Calculated properties

Sr3CrN4 [Pbca] / r2SCAN / electron effective mass for density of states calculations: 1.9 m_e / effective density of states in the conduction band at 300 K: 6.7e+19 per cm³ / energy separation to the next conduction band: 0.00 eV / effective mass of holes: 5.6 m_e / hole density-of-states effective mass: 8.6 m_e / N_V (300 K): 6.4e+20 per cm³
Rb2KBiBr6 [P2_1/c] / r2SCAN+rVV10 / electron effective mass for density of states calculations: 1.8 m_e / effective density of states in the conduction band at 300 K: 6.1e+19 per cm³ / energy separation to the next conduction band: 0.00 eV / effective mass of holes: 6.5 m_e / hole density-of-states effective mass: 6.5 m_e / N_V (300 K): 4.1e+20 per cm³
TiSn7O16 [Immm] / r2SCAN / electron effective mass for density of states calculations: 0.28 m_e / effective density of states in the conduction band at 300 K: 3.7e+18 per cm³ / energy separation to the next conduction band: 0.54 eV / effective mass of holes: 1.6 m_e / hole density-of-states effective mass: 1.6 m_e / N_V (300 K): 5e+19 per cm³
CoPuO4(OH)2 [P-1] / r2SCAN+U / electron effective mass for density of states calculations: 3.4 m_e / effective density of states in the conduction band at 300 K: 1.6e+20 per cm³ / energy offset of the next same-spin conduction band: 0.18 eV / energy of the opposite-spin conduction band minimum above the CBM: 0.57 eV / effective mass of holes: 2.7 m_e / hole density-of-states effective mass: 3.5 m_e
Dy2S3 [Pnma] / r2SCAN / electron effective mass for density of states calculations: 0.38 m_e / effective density of states in the conduction band at 300 K: 5.8e+18 per cm³ / energy separation to the next conduction band: 0.64 eV / effective mass of holes: 0.85 m_e / hole density-of-states effective mass: 2.0 m_e / N_V (300 K): 7.1e+19 per cm³
Rb2NaYbBr6 [Fm-3m] / r2SCAN+rVV10 / electron effective mass for density of states calculations: 9.0 m_e / effective density of states in the conduction band at 300 K: 6.8e+20 per cm³ / energy offset of the next same-spin conduction band: 4.51 eV / effective mass of holes: 1.9 m_e / hole density-of-states effective mass: 5.6 m_e / N_V (300 K): 3.3e+20 per cm³
BaWN3 [P1] / r2SCAN / electron effective mass for density of states calculations: 2.0 m_e / effective density of states in the conduction band at 300 K: 6.8e+19 per cm³ / energy separation to the next conduction band: 0.34 eV / effective mass of holes: 1.4 m_e / hole density-of-states effective mass: 2.0 m_e / N_V (300 K): 7.3e+19 per cm³
Ba2BiAmO6 [C2/m] / r2SCAN / electron effective mass for density of states calculations: 6.2 m_e / effective density of states in the conduction band at 300 K: 3.9e+20 per cm³ / energy offset of the next same-spin conduction band: 0.06 eV / effective mass of holes: 1.2 m_e / hole density-of-states effective mass: 1.1 m_e / N_V (300 K): 2.7e+19 per cm³
Rb6Si10O23 [Amm2] / r2SCAN / electron effective mass for density of states calculations: 0.47 m_e / effective density of states in the conduction band at 300 K: 8.1e+18 per cm³ / energy separation to the next conduction band: 2.16 eV / effective mass of holes: 12 m_e / hole density-of-states effective mass: 14 m_e / N_V (300 K): 1.3e+21 per cm³
Ce2PuTaN6 [P2_1/c] / r2SCAN / electron effective mass for density of states calculations: 7.3 m_e / effective density of states in the conduction band at 300 K: 4.9e+20 per cm³ / energy offset of the next same-spin conduction band: 0.00 eV / energy of the opposite-spin conduction band minimum above the CBM: 0.13 eV / effective mass of holes: 2.5 m_e / hole density-of-states effective mass: 5.5 m_e
SbPCl4F6 [P4/n] / r2SCAN+rVV10 / electron effective mass for density of states calculations: 2.5 m_e / effective density of states in the conduction band at 300 K: 1e+20 per cm³ / energy separation to the next conduction band: 0.16 eV / effective mass of holes: 12 m_e / hole density-of-states effective mass: 18 m_e / N_V (300 K): 1.9e+21 per cm³
La4Cu4O4Se3S [P4mm] / r2SCAN / electron effective mass for density of states calculations: 0.80 m_e / effective density of states in the conduction band at 300 K: 1.8e+19 per cm³ / energy separation to the next conduction band: 0.25 eV / effective mass of holes: 0.95 m_e / hole density-of-states effective mass: 2.1 m_e / N_V (300 K): 7.8e+19 per cm³
FrAlTe2 [C2/c] / r2SCAN+rVV10 / electron effective mass for density of states calculations: 1.1 m_e / effective density of states in the conduction band at 300 K: 2.9e+19 per cm³ / energy separation to the next conduction band: 0.69 eV / effective mass of holes: 1.2 m_e / hole density-of-states effective mass: 2.0 m_e / N_V (300 K): 7.2e+19 per cm³
Sr2CaWO6 [C2/m] / r2SCAN / electron effective mass for density of states calculations: 1.4 m_e / effective density of states in the conduction band at 300 K: 4.3e+19 per cm³ / energy separation to the next conduction band: 0.60 eV / effective mass of holes: 3.8 m_e / hole density-of-states effective mass: 4.9 m_e / N_V (300 K): 2.7e+20 per cm³
Ba3Ir2O9 [R-3c] / r2SCAN / electron effective mass for density of states calculations: 16 m_e / effective density of states in the conduction band at 300 K: 1.6e+21 per cm³ / energy offset of the next same-spin conduction band: 0.00 eV / effective mass of holes: 4.5 m_e / hole density-of-states effective mass: 11 m_e / N_V (300 K): 9.5e+20 per cm³
CsRb2I3 [P-3m1] / r2SCAN+rVV10 / electron effective mass for density of states calculations: 0.34 m_e / effective density of states in the conduction band at 300 K: 5.1e+18 per cm³ / energy separation to the next conduction band: 1.09 eV / effective mass of holes: 2.7 m_e / hole density-of-states effective mass: 4.7 m_e / N_V (300 K): 2.5e+20 per cm³
Na3Ca2SbS6 [C2/m] / r2SCAN / electron effective mass for density of states calculations: 0.69 m_e / effective density of states in the conduction band at 300 K: 1.4e+19 per cm³ / energy separation to the next conduction band: 2.85 eV / effective mass of holes: 2.1 m_e / hole density-of-states effective mass: 6.1 m_e / N_V (300 K): 3.8e+20 per cm³
Ra2Cd(PO4)(P2O7) [Imm2] / r2SCAN / electron effective mass for density of states calculations: 15 m_e / effective density of states in the conduction band at 300 K: 1.4e+21 per cm³ / energy offset of the next same-spin conduction band: 4.37 eV / energy of the opposite-spin conduction band minimum above the CBM: 4.36 eV / effective mass of holes: 5.6 m_e / hole density-of-states effective mass: 6.4 m_e
Ga2TeS4 [I4/m] / r2SCAN+rVV10 / electron effective mass for density of states calculations: 1.1 m_e / effective density of states in the conduction band at 300 K: 2.9e+19 per cm³ / energy separation to the next conduction band: 0.48 eV / effective mass of holes: 1.0 m_e / hole density-of-states effective mass: 1.5 m_e / N_V (300 K): 4.8e+19 per cm³
Ca2ScMoO6 [C2/m] / r2SCAN+U / electron effective mass for density of states calculations: 2.3 m_e / effective density of states in the conduction band at 300 K: 8.9e+19 per cm³ / energy offset of the next same-spin conduction band: 0.12 eV / effective mass of holes: 7.0 m_e / hole density-of-states effective mass: 15 m_e / N_V (300 K): 1.5e+21 per cm³
K2MnRh2S6 [C2/m] / r2SCAN / electron effective mass for density of states calculations: 5.3 m_e / effective density of states in the conduction band at 300 K: 3.1e+20 per cm³ / energy offset of the next same-spin conduction band: 0.01 eV / effective mass of holes: 1.4 m_e / hole density-of-states effective mass: 2.8 m_e / N_V (300 K): 1.2e+20 per cm³
Ba2UO2(PO4)2 [P-1] / r2SCAN / electron effective mass for density of states calculations: 37 m_e / effective density of states in the conduction band at 300 K: 5.7e+21 per cm³ / energy separation to the next conduction band: 0.01 eV / effective mass of holes: 13 m_e / hole density-of-states effective mass: 8.8 m_e / N_V (300 K): 6.5e+20 per cm³
K2NaCrH6 [Fm-3m] / r2SCAN / electron effective mass for density of states calculations: 0.86 m_e / effective density of states in the conduction band at 300 K: 2e+19 per cm³ / energy offset of the next same-spin conduction band: 0.41 eV / hole density-of-states effective mass: 49 m_e / N_V (300 K): 8.6e+21 per cm³ / ΔE to next VB (same spin): 0.00 eV
Na3LiWO5 [P-1] / r2SCAN / electron effective mass for density of states calculations: 7.8 m_e / effective density of states in the conduction band at 300 K: 5.5e+20 per cm³ / energy separation to the next conduction band: 0.03 eV / effective mass of holes: 4.7 m_e / hole density-of-states effective mass: 8.8 m_e / N_V (300 K): 6.5e+20 per cm³
BiCr2SbO8 [Cmmm] / r2SCAN+U / electron effective mass for density of states calculations: 0.71 m_e / effective density of states in the conduction band at 300 K: 1.5e+19 per cm³ / energy offset of the next same-spin conduction band: 1.23 eV / effective mass of holes: 7.2 m_e / hole density-of-states effective mass: 10 m_e / N_V (300 K): 8.4e+20 per cm³
ordered ZnSnSb0.5As1.5 [C2] / r2SCAN+rVV10 / electron effective mass for density of states calculations: 0.023 m_e / effective density of states in the conduction band at 300 K: 8.7e+16 per cm³ / energy separation to the next conduction band: 1.04 eV / effective mass of holes: 0.22 m_e / hole density-of-states effective mass: 0.45 m_e / N_V (300 K): 7.6e+18 per cm³
SrPuNbO6 [P-31c] / r2SCAN / electron effective mass for density of states calculations: 24 m_e / effective density of states in the conduction band at 300 K: 2.9e+21 per cm³ / energy offset of the next same-spin conduction band: 0.00 eV / effective mass of holes: 30 m_e / hole density-of-states effective mass: 13 m_e / N_V (300 K): 1.2e+21 per cm³
MgTiPd2Sb2 [I-42d] / r2SCAN / electron effective mass for density of states calculations: 3.0 m_e / effective density of states in the conduction band at 300 K: 1.3e+20 per cm³ / energy separation to the next conduction band: 0.00 eV / effective mass of holes: 0.86 m_e / hole density-of-states effective mass: 0.92 m_e / N_V (300 K): 2.2e+19 per cm³
ZrMoO4 [C2/m] / r2SCAN+U / electron effective mass for density of states calculations: 5.2 m_e / effective density of states in the conduction band at 300 K: 3e+20 per cm³ / energy offset of the next same-spin conduction band: 0.95 eV / effective mass of holes: 2.7 m_e / hole density-of-states effective mass: 5.2 m_e / N_V (300 K): 3e+20 per cm³
Cd3In2Cl8 [C2/m] / r2SCAN+rVV10 / electron effective mass for density of states calculations: 0.51 m_e / effective density of states in the conduction band at 300 K: 9.2e+18 per cm³ / energy separation to the next conduction band: 0.29 eV / effective mass of holes: 2.0 m_e / hole density-of-states effective mass: 6.3 m_e / N_V (300 K): 4e+20 per cm³
SrTeSe2 [Cmc2_1] / r2SCAN+rVV10 / electron effective mass for density of states calculations: 0.98 m_e / effective density of states in the conduction band at 300 K: 2.4e+19 per cm³ / energy separation to the next conduction band: 0.56 eV / effective mass of holes: 1.0 m_e / hole density-of-states effective mass: 1.6 m_e / N_V (300 K): 5e+19 per cm³
VIrSi [F-43m] / r2SCAN / electron effective mass for density of states calculations: 0.87 m_e / effective density of states in the conduction band at 300 K: 2e+19 per cm³ / energy separation to the next conduction band: 1.30 eV / effective mass of holes: 0.89 m_e / hole density-of-states effective mass: 4.3 m_e / N_V (300 K): 2.3e+20 per cm³